Relaxed structures from a DFT study of an O vacancy near the interface of amorphous Al2O3 on ZnO(11-20)

They can include metastable forms and reference structures, such as a clean host or a free molecule. Learned potentials proposed many of the starting structures, and made any amorphous part.

A periodic cell (Al100O277Zn128), relaxed in HSE06:
505
Lattice="11.2082 10.4233 0 -11.2082 10.4233 0 0 0 24.4161" pbc="T T T"
Zn -3.68 13.136 0.244
Zn 7.528 13.135 0.245
O -7.263 7.172 0.496
O 3.945 7.173 0.498
O -1.542 1.754 0.574
Zn 3.837 5.168 0.602
O -3.654 10.05 0.574
O 7.552 10.051 0.576
Zn -1.658 10.211 0.575
Zn 9.547 10.219 0.578
O -1.532 12.169 0.574
Zn 3.838 15.59 0.598
O -3.653 4.611 0.712
O 1.864 4.64 0.737
O -3.653 15.038 0.708
O 1.863 15.062 0.734
Zn 1.858 2.635 0.775
O -1.737 7.295 0.813
Zn -3.581 7.931 0.794
Zn 1.993 7.927 0.762
Zn 7.626 7.935 0.799
O -9.207 9.825 0.812
O 2.001 9.824 0.812
O -7.429 12.516 0.826
O 3.78 12.517 0.823
Zn 1.857 13.056 0.772
O -1.738 17.72 0.818
Zn 1.995 18.35 0.762
Zn -1.895 5.258 0.904
Zn -7.462 10.505 0.91
Zn 3.745 10.506 0.909
Zn -1.896 15.684 0.914
Zn -6.379 7.821 2.248
O -4.49 12.515 2.196
O 6.715 12.514 2.198
Zn -0.863 2.537 2.252
O 4.727 4.661 2.28
Zn -4.569 5.212 2.258
O -4.523 7.216 2.342
O 6.683 7.216 2.344
Zn 4.827 7.821 2.252
O -6.339 9.812 2.326
O -0.828 9.785 2.332
O 4.866 9.811 2.327
O 10.38 9.79 2.333
Zn -4.482 10.56 2.288
Zn 6.723 10.56 2.29
Zn -0.862 12.957 2.251
O 4.727 15.084 2.276
Zn -4.569 15.636 2.258
O 1.04 1.987 2.38
O -0.805 4.539 2.355
O 1.122 7.195 2.422
Zn -0.735 7.828 2.413
Zn -10.175 10.418 2.35
Zn 1.032 10.416 2.351
O 1.041 12.409 2.379
Zn -6.334 13.114 2.384
Zn 4.873 13.114 2.382
O -0.805 14.96 2.358
O 1.122 17.619 2.42
Zn -0.733 18.256 2.415
Zn 1.034 5.24 2.458
Zn 1.033 15.664 2.455
O -1.731 1.978 3.927
O -3.623 4.608 3.923
O -7.295 7.22 3.9
O 3.912 7.22 3.905
O -3.599 9.805 3.894
O 7.609 9.805 3.893
O -7.303 12.406 3.944
O -1.731 12.398 3.926
O 3.904 12.404 3.943
Zn -3.595 13.054 3.858
Zn 7.613 13.055 3.858
O -3.623 15.03 3.923
Zn 3.872 15.663 3.949
Zn 2.025 2.585 3.981
O 2.019 4.569 3.999
Zn -1.747 5.18 3.989
Zn 3.873 5.24 3.953
O -1.717 7.165 3.989
Zn -3.586 7.817 3.96
Zn 2.043 7.846 4.02
Zn 7.622 7.817 3.962
O -9.182 9.821 3.982
O 2.025 9.818 3.984
Zn -7.303 10.417 3.955
Zn -1.729 10.417 3.958
Zn 3.902 10.416 3.957
Zn 9.478 10.42 3.958
Zn 2.024 13.007 3.98
O 2.02 14.991 3.995
Zn -1.747 15.604 3.991
O -1.717 17.589 3.987
Zn 2.046 18.271 4.016
Zn -4.496 10.409 5.544
Zn 6.711 10.409 5.543
O -4.494 12.393 5.516
O 6.714 12.393 5.516
Zn -0.78 12.995 5.55
O 1.097 1.965 5.604
Zn -0.779 2.574 5.55
O -0.779 4.556 5.588
O 4.816 4.581 5.559
Zn -4.517 5.201 5.554
Zn 1.088 5.186 5.627
O -4.503 7.182 5.59
O 1.105 7.169 5.623
O 6.705 7.181 5.591
Zn -6.369 7.805 5.553
Zn -0.772 7.787 5.599
Zn 4.839 7.803 5.558
O -6.367 9.783 5.56
O -0.784 9.771 5.577
O 4.84 9.781 5.561
O 10.425 9.776 5.574
Zn -10.122 10.407 5.601
Zn 1.085 10.403 5.603
O 1.095 12.384 5.602
Zn -6.363 13.02 5.566
Zn 4.844 13.018 5.564
O -0.779 14.977 5.587
O 4.816 15.003 5.553
Zn -4.516 15.624 5.556
Zn 1.087 15.611 5.62
O 1.107 17.593 5.617
Zn -0.77 18.215 5.596
Zn -3.551 12.98 7.145
Zn 7.658 12.982 7.143
O -1.68 1.932 7.19
Zn 2.046 2.569 7.224
O -3.568 4.542 7.153
O 2.035 4.551 7.233
Zn -1.694 5.153 7.231
Zn 3.901 5.179 7.201
O -1.693 7.138 7.219
O -7.29 7.16 7.181
O 3.918 7.161 7.189
Zn -3.562 7.775 7.216
Zn 2.044 7.777 7.246
Zn 7.652 7.776 7.214
O -9.172 9.763 7.204
O -3.563 9.753 7.158
O 2.035 9.758 7.206
O 7.648 9.755 7.152
Zn -7.303 10.392 7.179
Zn -1.693 10.366 7.23
Zn 3.906 10.388 7.182
Zn 9.517 10.371 7.23
O -1.682 12.348 7.188
O -7.288 12.375 7.182
O 3.92 12.372 7.179
Zn 2.046 12.989 7.22
O -3.567 14.962 7.154
O 2.035 14.969 7.223
Zn -1.694 15.58 7.229
Zn 3.899 15.602 7.192
O -1.689 17.562 7.21
Zn 2.045 18.205 7.24
Zn -0.736 2.515 8.816
O -0.754 4.5 8.842
O 4.84 4.542 8.82
Zn -4.496 5.158 8.768
Zn -0.737 7.745 8.825
Zn -6.36 7.771 8.809
Zn 4.865 7.769 8.812
O -6.357 9.747 8.779
O 4.857 9.746 8.781
O 10.454 9.728 8.847
Zn -4.48 10.349 8.8
Zn -10.103 10.374 8.833
Zn 1.106 10.369 8.834
Zn 6.736 10.351 8.795
O -4.459 12.334 8.783
O 6.75 12.336 8.78
Zn -0.734 12.935 8.809
Zn -6.323 12.982 8.789
Zn 4.886 12.98 8.784
O -0.753 14.914 8.835
O 4.839 14.964 8.81
Zn -4.493 15.578 8.771
Zn -0.732 18.172 8.823
O 1.15 1.936 8.868
Zn 1.114 5.131 8.879
O -4.485 7.139 8.86
O 1.136 7.12 8.883
O 6.732 7.134 8.855
O -0.757 9.724 8.854
O 1.149 12.352 8.864
Zn 1.11 15.557 8.861
O 1.138 17.541 8.868
O -3.549 4.486 10.335
O -3.549 14.9 10.34
O -1.625 1.82 10.442
O -7.269 7.124 10.435
O -1.657 7.069 10.428
O -9.171 9.712 10.413
O -3.524 9.69 10.38
O 2.044 9.713 10.414
O 7.691 9.679 10.367
Zn -7.317 10.37 10.383
Zn 3.903 10.366 10.388
O -1.621 12.254 10.444
O -7.217 12.359 10.414
O 3.986 12.354 10.406
Zn -3.485 12.922 10.376
Zn 7.726 12.926 10.374
Zn 3.91 15.566 10.434
O -1.647 17.474 10.403
Zn 2.117 2.533 10.492
O 2.046 4.53 10.503
Zn -1.674 5.073 10.498
Zn 3.917 5.143 10.452
O 3.973 7.125 10.45
Zn -3.522 7.721 10.475
Zn 2.1 7.747 10.477
Zn 7.708 7.711 10.468
Zn 2.113 12.954 10.486
O 2.04 14.949 10.486
Zn -1.674 15.495 10.484
Zn 2.054 18.167 10.487
Zn 9.576 10.234 10.564
Zn -1.643 10.255 10.555
O -6.284 9.734 11.937
Zn -0.584 2.361 12.014
Zn -4.414 5.074 12.014
O 4.919 9.733 11.954
O 6.791 12.264 12.043
Zn -0.587 12.793 12.022
Zn -4.407 15.516 12.009
O 1.298 1.775 12.145
O -0.687 4.339 12.083
Zn -0.748 7.607 12.085
Zn -6.342 7.739 12.071
Zn 4.908 7.736 12.098
Zn -4.398 10.245 12.087
Zn 6.805 10.231 12.055
O 1.295 12.218 12.15
O -4.399 12.291 12.067
Zn -6.317 12.923 12.088
Zn 4.881 12.915 12.08
O -0.694 14.786 12.097
O -6.309 14.947 12.11
O 4.881 14.941 12.094
Zn 1.153 5.087 12.232
O -4.483 7.061 12.242
O 6.787 7.066 12.248
O 1.218 7.15 12.241
O -0.697 9.592 12.216
Zn -10.049 10.211 12.15
Zn 1.189 10.24 12.155
Zn 1.156 15.53 12.192
Zn -0.91 17.905 12.211
O -0.718 19.986 12.22
O 1.186 17.572 12.253
O -3.2 4.123 13.137
O -1.986 6.5 13.208
O -3.145 9.25 13.193
O 8.02 9.298 13.232
O -8.554 9.41 13.216
O 2.649 9.409 13.22
O -3.17 14.616 13.162
O 2.463 4.164 13.404
O 3.752 6.783 13.413
O -7.482 12.027 13.381
O -1.905 11.975 13.421
O 3.711 12.035 13.38
O 9.304 11.954 13.422
Al 7.758 12.866 13.433
O 2.434 14.613 13.405
O 3.736 17.207 13.412
Al -7.065 10.32 13.512
Al 4.13 10.327 13.529
Al -3.433 12.914 13.454
Al -1.55 4.812 13.647
Al 3.996 5.027 13.619
Al -3.357 7.549 13.583
Al 7.982 7.556 13.556
Al 2.285 7.755 13.585
Al 3.985 15.451 13.598
Al 2.269 18.183 13.574
Al 2.171 2.385 13.739
Al -1.509 15.218 13.688
Al 2.162 12.83 13.755
Al -1.629 9.926 13.913
Al 9.574 9.946 13.891
O 0.21 5.536 14.35
O 0.575 2.854 14.371
O 0.549 13.301 14.367
O 0.136 15.972 14.374
O -5.682 10.001 14.471
O 5.475 9.994 14.523
O -0.13 0.241 14.619
O -0.123 10.677 14.611
O -1.286 8.328 14.846
O -4.415 12.441 14.826
O 6.783 12.417 14.818
O -1.333 18.7 14.797
Al -0.82 1.94 14.851
Al -0.824 12.354 14.86
O -6.292 14.635 14.867
O 4.897 14.642 14.854
O -1.688 3.697 15.078
O 1.347 8.112 15.088
O -1.708 14.102 15.105
O 1.345 18.55 15.092
Al -0.075 7.059 15.152
Al -0.067 17.505 15.18
Al 1.285 4.336 15.294
O -3.701 7.306 15.328
O 7.55 7.268 15.296
Al 1.267 14.763 15.306
Al -4.422 10.706 15.383
Al 6.786 10.679 15.378
O -2.659 10.401 15.511
O 8.555 10.386 15.523
O 2.752 5.55 15.691
Al 0.976 9.847 15.711
Al -10.222 9.866 15.717
O -8.792 10.802 15.727
O 2.404 10.79 15.726
O 2.716 15.972 15.708
O 2.511 2.992 15.801
O 2.499 13.409 15.773
Al 6.138 13.633 15.947
Al -5.061 13.639 15.967
Al 3.778 4.152 16.266
O -4.362 4.845 16.253
O -6.241 7.704 16.329
O 4.994 7.692 16.327
Al -2.251 7.777 16.278
Al 3.764 14.574 16.257
O -4.349 15.266 16.264
Al -2.256 18.203 16.292
Al -4.915 6.517 16.428
Al 6.322 6.517 16.403
O -1.068 1.822 16.612
O -0.919 6.642 16.64
O -1.065 12.228 16.623
O -0.905 17.095 16.663
Al -1.23 3.579 16.779
Al -1.238 13.979 16.806
O 0.362 4.374 16.867
Al -8.056 11.941 16.864
Al 3.153 11.926 16.853
O 4.634 13.109 16.927
O 0.348 14.795 16.879
Al 3.448 6.739 16.972
O -6.559 13.112 16.95
Al 3.432 17.167 16.979
O -4.874 10.503 17.067
O 6.346 10.486 17.07
Al -1.766 10.593 17.087
Al 9.45 10.613 17.083
O -0.125 9.724 17.208
O -0.125 20.15 17.205
O 7.255 13.162 17.35
O -3.933 13.167 17.364
O 4.531 5.364 17.481
O 4.53 15.795 17.466
Al -6.19 9.131 17.61
Al 5.029 9.129 17.6
O 1.729 6.809 17.717
O -2.518 8.791 17.667
O 8.7 8.793 17.683
O 1.72 17.242 17.727
O -7.277 10.497 17.844
O 3.94 10.495 17.836
Al -3.795 4.554 17.905
Al -3.785 14.992 17.918
Al 0.184 5.908 17.975
O -4.009 6.577 17.992
Al 0.179 16.333 17.994
O -3.987 17.007 17.976
O -2.029 4.419 18.136
Al -4.182 11.68 18.231
Al 7.026 11.676 18.224
O -2.018 14.854 18.154
O -7.35 7.908 18.394
O 3.862 7.909 18.38
O -9.059 12.037 18.446
O 2.151 12.026 18.437
O -2.534 11.151 18.623
O 8.678 11.161 18.618
O 2.77 4.161 18.895
Al -3.633 8.083 18.861
Al 7.578 8.085 18.865
Al -0.102 9.036 18.86
O 2.767 14.58 18.871
Al -0.117 19.459 18.861
Al 4.499 4.481 19.035
Al 4.492 14.913 19.028
Al 1.317 3.061 19.122
O -0.521 7.316 19.118
Al 2.354 7.654 19.132
O -5.077 9.098 19.13
O 6.131 9.091 19.133
Al 1.325 13.471 19.114
O -0.524 17.737 19.135
Al 2.346 18.091 19.14
Al -8.38 10.57 19.185
Al 2.837 10.56 19.178
O -4.949 14.599 19.234
O 6.247 14.59 19.224
O 1.633 9.248 19.296
O -9.587 9.259 19.297
O -0.345 2.392 19.373
O 0.37 4.753 19.392
O -0.344 12.818 19.363
O 0.388 15.178 19.413
Al -1.25 3.952 19.729
Al -1.24 14.377 19.745
O -4.92 11.898 19.915
O 6.288 11.892 19.909
Al -1.523 11.689 20.079
Al 9.681 11.692 20.082
O -0.816 9.956 20.192
O 10.381 9.955 20.196
O -2.571 2.78 20.301
O -2.563 13.202 20.305
Al -5.488 10.255 20.43
Al 5.722 10.251 20.428
O 2.187 6.647 20.479
O -3.061 7.73 20.483
O 8.141 7.724 20.487
Al -4.236 13.557 20.509
Al 6.964 13.553 20.502
O 2.177 17.079 20.481
Al -1.414 6.962 20.63
O -7.292 10.309 20.641
O 3.92 10.306 20.638
Al -1.419 17.387 20.646
Al 2.341 4.812 20.678
Al 2.313 15.242 20.661
O 4.199 4.727 20.783
O 4.181 15.165 20.77
O 1.758 3.058 20.89
O -1.746 5.235 20.885
O 1.766 13.473 20.88
O -1.738 15.657 20.899
O -4.34 4.372 21.79
O -0.178 7.622 21.756
O -4.573 9.649 21.816
O 6.636 9.649 21.818
O -4.328 14.796 21.801
O -0.181 18.056 21.765
O -1.07 1.186 21.966
Al -0.327 9.945 21.951
O -9.825 10.589 22.021
O 1.387 10.587 22.02
O -1.066 11.608 21.962
Al -0.332 20.368 21.954
Al 5.292 5.075 22.099
O -5.752 6.837 22.131
O 5.458 6.835 22.137
Al 1.606 7.106 22.128
Al -4.112 7.782 22.094
Al 7.096 7.782 22.099
Al 5.28 15.501 22.086
Al 1.601 17.531 22.13
Al 1.646 1.966 22.204
Al 1.652 12.389 22.2
Al -8.067 10.116 22.32
Al 3.144 10.114 22.317
O 1.843 5.292 22.365
O 1.824 15.713 22.355
Al -2.565 4.945 22.477
O -8.273 8.279 22.518
O 2.939 8.279 22.515
Al -2.557 15.368 22.493
O -7.906 11.997 22.708
O 3.307 11.996 22.703
O -2.737 6.786 22.764
O -2.731 17.214 22.766
O -2.417 3.317 23.101
O -2.412 13.735 23.106
Al -1.088 2.28 23.363
Al -6.63 7.925 23.387
Al 4.579 7.925 23.39
O -1.041 9.228 23.421
Al -1.083 12.696 23.363
O -1.042 19.656 23.429
O 0.677 2.746 23.5
Al -0.983 7.367 23.53
O 0.681 13.167 23.495
O -6.575 14.588 23.492
O 4.626 14.59 23.483
Al -0.984 17.797 23.537
O -0.895 5.334 23.575
O -6.691 9.811 23.555
O 4.518 9.81 23.556
Al -4.848 10.16 23.585
Al 6.36 10.161 23.586
O -5.084 11.993 23.62
O 6.125 11.994 23.621
O -0.899 15.756 23.583
Al -6.652 12.814 23.657
Al 4.557 12.816 23.653
Al 0.852 5.125 23.767
O -4.82 8.249 23.781
O 6.389 8.25 23.783
Al 0.849 15.547 23.766
O 0.879 7.01 23.898
O 0.878 17.432 23.901
